DFT results

r2SCAN meta-GGA gives Zr2PtIr3Si4 (P-4m2) a formation energy of -1.0 eV per atom. HSE06 hybrid DFT predicts that Ti4IrAl5 (P4/mmm) (remark: doubtful: it includes the strain energy of another functional's geometry) has a formation energy of -0.6 eV per atom. DFT (PBEsol) gives CaCu4In2Sn (R-3m) a formation energy of 0.0 eV per atom. r2SCAN+rVV10 predicts that Zr₃S₄Te₂ (#164) (remark: doubtful: it includes the strain energy of another functional's geometry) has a formation energy of -1.6 eV per atom.